Calculated properties

1. Y2RbAsS2 (space group P-3m1): r²SCAN energy required to release solid S 3.98 eV/atom, first-stage gravimetric sulfur release capacity 8.0 %
2. HfBaS3 (space group Pnma): r2SCAN+rVV10 energy required to release solid S 2.34 eV/atom, first-stage gravimetric sulfur release capacity 3.9 %
3. Lu3Rb2AsS4 (space group R-3m): r²SCAN energy required to release solid S 4.15 eV/atom, first-stage gravimetric sulfur release capacity 3.6 %
4. VK2CsS4 (space group P-4): r2SCAN+rVV10 (remark: the crystal is unstable) energy required to release solid S 1.23 eV/atom
5. La5LiS8 (space group I-4): r²SCAN (remark: the crystal is unstable) energy required to release solid S 2.72 eV/atom